First-principles data

Q: What does WC give for tetragonal BiNiPd6 in No. 123?
A: The magnetic moment per atom is 0.2 μB per atom.

Task: estimate the r2SCAN result for cubic GaCo6MgC2 in No. 225 (under uniaxial strain of +3% in the [111] direction).
Answer: magnetic moment per atom 0.5 μB per atom

Q: What does LDA give for trigonal Pu2O2Se in No. 164?
A: The magnetic moment per atom is 2.0 μB per atom.

Task: estimate the HSE06 result for tetragonal Ni7Fe2Mn5 in No. 123 (under biaxial strain of +2.4% in the (001) plane).
Answer: magnetic moment per atom 2.4 μB per atom

Experimentally, unstrained Fe3Al (Fm-3m) has a saturation moment per atom of 1.3 μB.
Task: estimate the LDA result for D03 triiron aluminide (under biaxial strain of +2% in the (111) plane).
Answer: magnetic moment per atom 1.3 μB per atom

Task: estimate the PBEsol result for ZrCo7 in P-6m2.
Answer: magnetic moment per atom 1.1 μB per atom

Task: estimate the PBEsol result for rhombohedral GeCrF6 in No. 166 (at the lattice parameters of GeWF6).
Answer: magnetic moment per atom 0.5 μB per atom

Q: What does PBEsol give for monoclinic Ni3Pt5Fe2 in No. 12 (+2% strain along the [010] axis, no transverse cell relaxation)?
A: The magnetic moment per atom is 1.0 μB per atom.